First-principles data

[r2SCAN] Ti4WCo3 (P4/mmm): total magnetic moment per atom = 0.27 μB/atom
[r2SCAN+rVV10] C3H7O8Yb (P-1): total magnetic moment per atom = 0.05 μB/atom
[r2SCAN] SrMn4S8 (R-3m): total magnetic moment per atom = 0.37 μB/atom
[r2SCAN+U+rVV10] K2MnI5 (I4mm): total magnetic moment per atom = 0.50 μB/atom
[r2SCAN+U+rVV10] NiV2F12 (P-1): total magnetic moment per atom = 0.13 μB/atom
[r2SCAN] RbGd2CuS4 (Cmcm): total magnetic moment per atom = 0.00 μB/atom
[r2SCAN+U] CuFeAtO6 (P4_2nm): total magnetic moment per atom = 0.00 μB/atom
[r2SCAN+rVV10] Rb2NaAgCl5 (Cmc2_1): total magnetic moment per atom = 0.00 μB/atom
[r2SCAN] Y3CoAl (C2/m): total magnetic moment per atom = 0.00 μB/atom
[r2SCAN] LaCo2Zn5 (Immm): total magnetic moment per atom = 0.00 μB/atom
[r2SCAN] Ni3Pd2Pt3 (Pmmm): total magnetic moment per atom = 0.56 μB/atom
[r2SCAN] U2Ni21B6 (Fm-3m): total magnetic moment per atom = 0.03 μB/atom
[r2SCAN] V4MoIr5 (P4/mmm): total magnetic moment per atom = 0.30 μB/atom
[r2SCAN+U] Ca2MnRhO6 (P2_1/m): total magnetic moment per atom = 0.20 μB/atom
[r2SCAN] Hf3V2Al6 (Pmmn): total magnetic moment per atom = 0.00 μB/atom
[r2SCAN] Hf4V2In5 (P2/m): total magnetic moment per atom = 0.00 μB/atom